Task: estimate the PBE result for ilmenite TiNiO3 (0001) (9.0 Å film) (remark: not the ground state).
Answer: ionization energy 7.27 eV

Task: estimate the LAK result for the (001) surface of BaSeS3 (space group P21/m) (13.6 Å film).
Answer: ionization energy 5.26 eV

Task: estimate the r²SCAN result for A-type Gd2O3 (0001) (11.5 Å film).
Answer: ionization energy 6.05 eV

Task: estimate the PBEsol result for ordered Si0.5Sn0.5 (0001) (space group R-3m) (6.9 Å film, hydrogen-capped).
Answer: ionization energy 4.67 eV